Computed values

r²SCAN + spin-orbit coupling predicts that hole carriers in hafnium iridium boride Hf$_{3}$Ir$_{5}$B$_{2}$ (P4/mbm, no. 127) (remark: The undoped crystal's own electrons and holes change the coefficient by 10 μV/K or more up to 10²¹ per cm³ at 300 K, up to 10²¹ at 600 K and up to 10²¹ at 900 K, and the second set's often at heavier doping and lower temperature too. Those values, of which some even have their sign reversed, hang on the overlap, and on giving electrons and holes the same relaxation time. r2SCAN can close a real gap. HSE06 gives these bands no gap) has a Seebeck coefficient at 300 K (doping 1e+18 per cm³) of 0 μV/K, a Seebeck coefficient at 300 K (doping 1e+19 per cm³) of 0 μV/K, a Seebeck coefficient at 300 K (doping 1e+20 per cm³) of 0 μV/K and a Seebeck coefficient at 300 K (doping 1e+21 per cm³) of 0 μV/K. HSE06 + spin-orbit coupling gives n-type carriers in calcium bismuth scandium oxide Ca$_{2}$BiScO$_{6}$ (P2$_{1}$/c, no. 14) a Seebeck coefficient at 300 K (doping 1e+18 per cm³) of -461 μV/K, a Seebeck coefficient at 300 K (doping 1e+19 per cm³) of -268 μV/K, a Seebeck coefficient at 300 K (doping 1e+20 per cm³) of -118 μV/K and a Seebeck coefficient at 300 K (doping 1e+21 per cm³) of -52 μV/K. HSE06 + spin-orbit coupling predicts that hole carriers in barium lanthanum oxide BaLa$_{2}$O$_{4}$ (Pnma, no. 62) (remark: The holes are so heavy that they may hop rather than move in bands, which the calculation assumes) has a Seebeck coefficient at 300 K (doping 1e+18 per cm³) of 700 μV/K, a Seebeck coefficient at 300 K (doping 1e+19 per cm³) of 502 μV/K, a Seebeck coefficient at 300 K (doping 1e+20 per cm³) of 306 μV/K and a Seebeck coefficient at 300 K (doping 1e+21 per cm³) of 129 μV/K. r²SCAN + spin-orbit coupling gives hole carriers in Tl$_{2}$CdGeTe$_{4}$ (I-42m, no. 121) (remark: The undoped crystal's own electrons and holes change the coefficient by 10 μV/K or more up to 10¹⁹ per cm³ at 600 K and up to 10¹⁹ at 900 K, and the second set's often at heavier doping and lower temperature too. Those values, of which some even have their sign reversed, hang on the gap, and on giving electrons and holes the same relaxation time. r2SCAN usually makes a gap too narrow. HSE06 gives these bands a gap of 0.59 eV) a Seebeck coefficient at 300 K (doping 1e+18 per cm³) of 428 μV/K, a Seebeck coefficient at 300 K (doping 1e+19 per cm³) of 234 μV/K, a Seebeck coefficient at 300 K (doping 1e+20 per cm³) of 77 μV/K and a Seebeck coefficient at 300 K (doping 1e+21 per cm³) of 39 μV/K.